First-principles data

[DD-PBE0 on HSE06 geometries] gallium nitride (GaN), V_Ga-Al_Ga pair, charge -1, spin 1, about C1 symmetry, nucleus: Al with 4 N at 1.80 to 1.92 Å, part of the defect, 3.87 Å from the atom with the most spin (remark: the isotropic part lacks core polarization): a_iso(²⁷Al) = -1.95 MHz, ²⁷Al anisotropic hyperfine constant b (A∥ = a + 2b) = 0.20 MHz
[optB88-vdW//rev-vdW-DF2] CH2CH* → CH2C* + H* on the Mo/Si-terminated (110) surface of tetragonal MoSi2 (remark: the same calculation in rev-vdW-DF2 missed its lab check): activation barrier relative to the adsorbed reactant = 0.59 eV
[r2SCAN-D4//ωB97X-D3(BJ)] e + Ir(SiH3)(CO)3 → CO + Ir(SiH3)(CO)2+ + 2e (dissociative ionization, gas phase) (remark: not checked against measurements): thermodynamic threshold (T = 0 K) = 10.08 eV
[TASK] O vacancy decorated with 2 F atoms near the amorphous HfO2/amorphous In2O3 interface, 6.5 Å into the amorphous In2O3 from interface 1 (remark: one site in one model; the glass itself may hold the carrier; the same calculation in HSE06 missed its lab check): defect level (+1/0) above EV of a-In2O3 = 0.25 eV
[ωB97M-V//ωB97X-D3(BJ)] gas-phase ion-pair formation e⁻ + Ni(vtms)(CO)2 → Ni(vtms)(CO)⁻ + CO⁺ + e⁻, vtms: vinyltrimethylsilane (remark: not checked against measurements; the double hybrid and the other functionals disagree): thermodynamic threshold (T = 0 K) = 15.05 eV
[optB86b-vdW on r2SCAN geometries] intermetallic RuTi in Pm-3m, tungsten diffusion by exchange with a vacancy, on Ti's site, paired with a vacancy of Ti (remark: not checked against measurements; activation energies built on it missed their lab check): Em (3D) = 3.58 eV, highest saddle-point energy for solute jumps, relative to the most stable solute–vacancy pair = 3.58 eV
[RPBE] scandium on Al sites in the Al3Sc(111) / Ta-terminated WC-type TaN(0001) coincidence interface, one antisite atom per 0.87 nm², matched at 1:4 surface cells, rotated by 0°, TaN strained by -1.6% and -1.6% (remark: the same calculation in r2SCAN missed its lab check; an idealized interface, with no sites tried inside the TaN; the conductor would break within itself first): negative of the Rice–Wang embrittling potency for an antisite atom on the TaN fracture surface = -0.39 eV
[HSE06-D3(BJ) on r2SCAN+rVV10 geometries] parallel two-layer stack with SnS2 (AbC) below and PtSe2 (BcA) above, sites lettered from the bottom, anions in capitals, strained to a common lattice (remark: not checked against measurements): electrostatic potential difference (vacuum above minus vacuum below) = 1.4 mV
[r2SCAN+rVV10] fluorinated rutile GeO2(110), with 5.6 terminal F and 5.6 bridging F per nm², etch step *GeF2 + HF(g) → *GeF2-F + H (on 1 O) (HF splitting its H-F bond), at a site with one Ge that starts bonded to O at 1.84, O at 1.84, O at 1.86, O at 1.86, F at 1.92 and F at 1.92 Å, 1.07 nm² cell (remark: not checked against measurements; other bonds change too; sensitive to the slab's thickness; the product isn't quite the equation's): ΔE‡_rev = 0.37 eV
[one-shot HSE06 on r2SCAN+rVV10 orbitals and geometries] m-Hf0.5Zr0.5O2 (111) slab in vacuum (P21/c, 5 cation layers), Hf and Zr in alternate planes, with 4 H2O taken up on each face per 49 Å² cell (remark: not checked against measurements; sensitive to the arrangement of H; the k-mesh can miss a band edge): electron affinity (E_vac − bulk EC), higher-E_vac face = 1.70 eV, bulk-referenced electron affinity (lower-vacuum-level side) = 1.58 eV
[LAK on r2SCAN geometries] a-InGaZnO4 cooled at a rate of 270 × 10¹² K/s, O atom (bonded to 2 In and 2 Ga at 1.90 to 2.30 Å), defect-free, quenched sample 1 (remark: such values missed their lab check; a learned potential made the glass): ¹⁷O quadrupolar coupling constant C_Q = 1.05 MHz
[ωB97X-D3(BJ)] gaseous MgH(OEt)⁻, doublet, anion of: ethoxohydridomagnesium: zero-point energy correction = 1.991 eV